Computed values

When interstitial Cr in BN (space group F-43m) is calculated with DFT-r2SCAN, the shortest Cr–N bond length, q = +3 is 1.86 angstrom, the shortest Cr–B bond length, q = +2 is 1.82 angstrom, the shortest Cr–B bond length, q = +1 is 1.78 angstrom and the shortest Cr–B bond length, q = 0 is 1.78 angstrom.